First-principles data

Task: estimate the r²SCAN result for CsZnSbBr4Cl2 (C2).
Answer: average distance between Cl and its 2 nearest neighbours 2.562 Å and average distance between Br and its 2 nearest neighbours 2.733 Å

Task: estimate the GGA-PBEsol result for VH4O2BrCl (Cm, no. 8) (remark: not the ground state).
Answer: average distance between Cl and its 2 nearest neighbours 2.259 Å and average distance between Br and its 2 nearest neighbours 2.237 Å